compound, symmetry, method, remark, mixing energy relative to NaBiS₂ and NaBiSe₂ in the I41/amd structure [meV/atom]
NaBiSeS, I41md, SevenNet-l3i5 (machine-learned potential), doubtful: the cell and its end members may not have kept one structure, 9.055